compound	space group	system	functional	remark	result
HfO<sub>2</sub> (hafnium oxide)	-	La interstitial migration, polar orthorhombic, charge state +3	r²SCAN	In r2SCAN a form with the displaced host atom further from the guest, or the host further rearranged, lies up to 0.3 eV below the lowest compact form; The r2SCAN search in 96 sites also met a path whose top is at only about 2.9 eV; this method missed its lab check	[0 0 1] migration barrier 3.14 eV
ErCsS<sub>2</sub>	P6<sub>3</sub>/mmc, No. 194	Cs interstitial migration, ion charge: 1, path: the easiest	r²SCAN+rVV10 on a learned potential's paths	-	migration energy 0.17 eV